First-principles data

## 2H-LaBr2 (P63/mmc), sheet, 1 layer
PBE+D3(BJ) results
WF: 4.0 eV

## SnInAg (#156), (11-20) surface, 5.2 Å thick film
LDA results
WF: 4.5 eV

## GaLaTe3 (#156), two-dimensional crystal, 1 monolayer
RPBE+D3 results
remark: doubtful
WF: 4.6 eV

## TaTiSi4 (#22), (110) surface, 8.3 Å thick film
PBEsol results
WF: 4.3 eV

## rock salt YbS, (001) surface, 14.1 Å thick film
PBE results
WF: 2.6 eV

## Ti3ZrTe4P2, neutral vacancy on the titanium sublattice (V_Ti) (site 2 of 3) in a sheet, 20 atoms per supercell
PBEsol results
WF: 5.0 eV

## CoRhV2Ge2 (#31), (100) surface, 3.7 Å thick film
PBE results
WF: 4.4 eV

## ThPdSn (F-43m), (110) surface, 7.1 Å film
PBEsol results
WF: 3.6 eV

## MgTiAgTl (F-43m), (110) surface, 12.0 Å film
r2SCAN results
WF: 4.2 eV

## Pt2GeSi (#11), (010) surface, 3.6 Å thick film
PBEsol results
WF: 4.9 eV

## MoTiSi2, (100)-oriented film, about 8 Å thick, orientation given in the ordered crystal's axes, with hafnium in place of the outermost titanium
PBE results
WF: 4.0 eV

## CdAgLi2 (#216), (110) surface, 11.4 Å thick film
PBE results
WF: 3.7 eV

## PdCoFe2 (#123), (110) surface, 7.8 Å thick film
PBE results
WF: 4.6 eV

## VScSi2 (#31), (100) surface, 3.6 Å thick film
PBEsol results
WF: 4.2 eV

## Sr4As2O, (100)-oriented film, about 7 Å thick, orientation given in the ordered crystal's axes, with calcium in place of the outermost strontium
HSE06 results
remark: doubtful: the step to a band edge, which was taken from another method's bands, may not hold here
WF: 3.1 eV

## PdAuSn2 (P-3m1), (11-20) surface, 8.3 Å film
PBEsol results
WF: 4.6 eV

## TaSe2, vanadium substituting for tantalum in a sheet, on 1 of 12 sublattice sites
r2SCAN results
WF: 4.8 eV

## InNiAg (#107), (100) surface, 6.3 Å thick film
LDA results
WF: 4.4 eV

## Co (#225), (001) surface, 3.5 Å thick film
RPBE results
WF: 3.2 eV
observed: Co (fcc, Fm-3m): work function = 5 eV

## FeMnP2Te6 (#146), two-dimensional crystal, 2-layer slab
HSEsol results
remark: doubtful: this k-mesh is coarse for a metal
WF: 5.0 eV

## Ti2NbCN2 (Immm), (001) surface, 9.1 Å film
PBEsol results
WF: 3.2 eV

## NbMn, (010) film, about 11 Å thick ({110} on the underlying cubic axes), with Fe for the outermost Mn
PBE results
WF: 4.2 eV

## NiCoSi4 (#166), (11-20) surface, 7.5 Å thick film
PBE results
WF: 5.0 eV

## C54 TiGe2 (#70), (010) surface, 10.8 Å thick film
PBE+rVV10L results
WF: 4.6 eV